- NiPdCoFe in P4mm: PET-OMat-S (machine-learned potential) bulk modulus 167 GPa
- Pb3Se2S in Cmcm: MACE-MPA-0 (machine-learned potential) bulk modulus 45 GPa
- ordered In2Se0.5S0.5 in C2/m: PET-OMAD-S (machine-learned potential) bulk modulus 39 GPa
- cubic uranium(III) nitride: DFT (r2SCAN) (remark: doubtful) bulk modulus 198 GPa [measured: bulk modulus = 193 GPa]
- In2Ti6N in Fm-3m: PET-OMat-S (machine-learned potential) bulk modulus 124 GPa
- NbHf3VC5 in Imm2: DFT (PBEsol) bulk modulus 270 GPa
- SnZr2 in Pnma: DFT (PBEsol) bulk modulus 115 GPa
- Pd3IrGe2Si2 in Pm: DFT (PBEsol) bulk modulus 170 GPa
- ordered Ta0.75Nb0.25NO in Cm: MACE-MPA-0 (machine-learned potential) bulk modulus 199 GPa
- Mo2Nb2Zr in Cmcm: PET-MAD-S 1.6 (machine-learned potential) bulk modulus 132 GPa
- AuSbTe in C2/c: DFT (PBEsol) (remark: doubtful: it relaxed to a cell whose proportions differ from the given one's by over 8%) bulk modulus 41 GPa
- CaIrAl6 in P4/mmm: SevenNet-0 (machine-learned potential) bulk modulus 84 GPa
- Y2PdGa in Fm-3m: DFT (LDA) bulk modulus 93 GPa
- ordered Na0.5Li0.5In0.5Ga0.5S2 in I-4: DFT (r2SCAN) bulk modulus 41 GPa
- CdCs2SbH in P21/m: DFT (r2SCAN) bulk modulus 13 GPa
- CrRu5 in Cm: DFT (PBEsol) bulk modulus 335 GPa
- Pb2AgCu3Te6 in P1: PET-MAD-S 1.6 (machine-learned potential) bulk modulus 43 GPa
- ordered Zr0.5Ti0.5SiTe in P4mm: DFT (r2SCAN) (remark: doubtful: it relaxed to a cell whose proportions differ from the given one's by over 8%) bulk modulus 42 GPa
- GeSb4Se4 in P-3m1: rVV10 bulk modulus 40 GPa
- Sn2Pd4MgSr in R-3m: MACE-MPA-0 (machine-learned potential) bulk modulus 58 GPa
- ScAu4 in I4/m: DFT (PBEsol) bulk modulus 157 GPa
- RbAgCdSe2 in I-4m2: hybrid DFT (HSE06) bulk modulus 24 GPa
- ordered PbSnSe0.5Te0.75S0.75 in C2/m: DFT (PBEsol) bulk modulus 53 GPa
- Ru4TiSi3 in Pmmm: DFT (PBEsol) bulk modulus 267 GPa